First-principles data

interstitial F at the Si-terminated CoSi2(111)/Ta-terminated WC-type TaN(0001) coincidence interface, most stable site, solute coverage 1 atom per 0.86 nm², 7:12 coincidence cell, 10.9° rotation, TaN strained -2.2% and -2.2% by r²SCAN (remark: an idealized interface, with no sites tried inside the TaN) => r_min(F–Ta) measured from the solute 1.99 Å, r_min(F–Si) measured from the solute 2.52 Å, r_min(F–N) measured from the solute 2.54 Å, r_min(F–Co) measured from the solute 2.60 Å, F solute charge from Bader analysis -0.80 e, Voronoi volume of the F solute 10.9 Å³
F impurity at the coincidence-matched Cu(111)/Ta(110) (bcc) heterointerface, energetically preferred site, coverage of one solute per 0.78 nm², surface cells matched 14:10, misorientation 10.2°, Ta in-plane strains 3.1% and -2.7% by r²SCAN (remark: an idealized interface, with no sites tried inside the Ta) => r_min(F–Ta) measured from the solute 2.12 Å, r_min(F–Cu) measured from the solute 2.78 Å, F solute charge from Bader analysis -0.87 e, Voronoi volume of the F solute 12.2 Å³